DFT results

| crystal | space group | case | theory | generalised configuration coordinate offset ΔQ between the -1 and -2 charge states [amu^½ Å] | maximum atomic displacement between charge states -1 and -2 [Å] |
|---|---|---|---|---|---|
| HfO2 | Pca21 | vacancy of Hf, net spin 1 μB at charge -1 and 0 μB at charge -2 | hybrid DFT (HSE06) | 2.98 | 0.24 |